First-principles data

Ta₃NbMo₄ (P4/mmm, tetragonal), Ti-on-Nb substitution (Ti_Nb), 1/4 substitution by PET-OMat-S (machine-learned potential) => energy of substitution 0.07 eV
LaScH₂I₄ (C2/m, monoclinic) by HSE06+D3 => mass density 5.273 g/cm3, mean nearest-neighbour distance 2.602 angstrom, a-axis lattice constant 32.21 angstrom, lattice constant b 4.002 angstrom, lattice constant c 6.940 angstrom, β (conventional cell) 102.4 degrees
La₂PtAl₆Si₄ (R3̄m, rhombohedral), (101̄1) slab, 10.8 Å thick by r2SCAN+SOC => electronic density of states near the Fermi level (within about 0.2 eV) 0.270 states/eV per atom
Mo₂Al (P3̄m1, trigonal), neutral vacant Mo site (Va_Mo), supercell size: 27 atoms, chemical potential limit: Al-rich by r2SCAN+SOC => E_f 2.02 eV